LDA run on C₂Co₃Mg₂Ni₃ in P-4m2, No. 115, +3% biaxial strain in the (001) plane, other dimensions held finished: near-Fermi-level density of states (DOS, window half-width ≈ 0.2 eV) = 0.659 states/eV per atom, total energy per atom referenced to zero strain = 28.68 meV/atom, mean in-plane stress (negative in compression) = 13.81 GPa